Calculated properties

Compound	Space group	System	Functional	Density of states N(E) averaged over approximately EF ± 0.2 eV [states/eV per atom]	Mean Fermi velocity ⟨vF⟩ [10⁵ m/s]	Electron spin polarization in an energy window around EF [%]	GH [GPa]	Hill Young's modulus EH [GPa]	Elastic modulus C11 [GPa]
FePd3	Pm-3m	on the lattice of FeCo3	DFT-PBE	0.936	3.054	-51.53	169.2	463.0	702.3